Computed values

- trigonal tellurium (P3221), neutral v(Te), 27-site supercell, all Δμ = 0 relative to the elemental phases: DFT-PBE (remark: doubtful) formation enthalpy 1.04 eV [observed: Te (P3121): vacancy formation energy = 0.8 eV (single crystal, approximate, from quenched-in acceptor concentration attributed to vacancies, quenching)]
- C1 In2 S1 (R3m), neutral v(C), 28-site supercell, all Δμ = 0 relative to the elemental phases: DFT-PBE formation enthalpy -0.77 eV
- S3 Ta1 Te1 W1 (P3m1), neutral v(Te), 24-site supercell, all Δμ = 0 relative to the elemental phases: PET-OMat-S (machine-learned potential) (remark: doubtful: it includes the strain energy of another functional's geometry) formation enthalpy 2.11 eV
- phenacite-type germanium nitride, neutral H(i), 28-site supercell, μ_N at the N-rich limit: PBE+D3 (remark: doubtful: it includes the strain energy of another functional's geometry) formation enthalpy 1.60 eV
- Bi1 Sb3 Se3 Te3 (P1), neutral Se(Sb) (next to 3 Se and 3 Te), 30-site supercell, all Δμ = 0 relative to the elemental phases: rev-vdW-DF2 formation enthalpy 1.18 eV
- S5 Se1 W3, neutral v(W) (next to 5 S and 1 Se) in a sheet, 27-site supercell, all Δμ = 0 relative to the elemental phases: PET-OMat-S+D3(BJ) (machine-learned potential) formation enthalpy 5.66 eV
- ordered TiSi0.625Ge0.375 (P2/m), neutral v(Si) (site 4 of 4), 32-site supercell, all Δμ = 0 relative to the elemental phases: DFT-PBE (remark: doubtful: it includes the strain energy of another functional's geometry) formation enthalpy 1.92 eV
- gallium aluminum arsenide (GaAl2As3) (Imm2), neutral v(Al), 30-site supercell, all Δμ = 0 relative to the elemental phases: DFT-PBEsol formation enthalpy 3.92 eV
- C1 Ge1 Se1 Zn1 (I212121), neutral Se(C), 32-site supercell, all Δμ = 0 relative to the elemental phases: PW91 (remark: doubtful: it includes the strain energy of another functional's geometry) formation enthalpy 0.53 eV
- lead germanide (PbGe) (F-43m), neutral v(Ge), 32-site supercell, μ_Ge at the Ge-rich limit: PET-MAD-S 1.6 (machine-learned potential) formation enthalpy 0.55 eV
- Al3BN4 (P-42m), neutral Al vacancy (site 1 of 2), under +2.4% of biaxial strain in the (001) plane, 32-atom cell, from the pure elements: DFT-PBEsol formation enthalpy 8.08 eV
- ordered Mg0.75Zn0.25S (Cmmm), neutral v(Zn), 32-site supercell, all Δμ = 0 relative to the elemental phases: DFT-PBEsol formation enthalpy 3.26 eV
- rock-salt CaTe (Fm-3m), neutral Cu interstitial, 32-atom cell, Te-rich: WC (remark: doubtful: it includes the strain energy of another functional's geometry) formation enthalpy 1.46 eV
- Mo1 S3 Se1 W1 (R3m), neutral v(Se), 24-site supercell, all Δμ = 0 relative to the elemental phases: rev-vdW-DF2 formation enthalpy 2.62 eV
- tetragonal tungsten disilicide, neutral v(Si), 27-site supercell, μ_W at the W-rich limit: DFT-PBEsol formation enthalpy 2.20 eV
- indium aluminum oxide (InAlO3) (P63/mmc), neutral v(Al), 30-site supercell, all Δμ = 0 relative to the elemental phases: DFT-PBE formation enthalpy 11.35 eV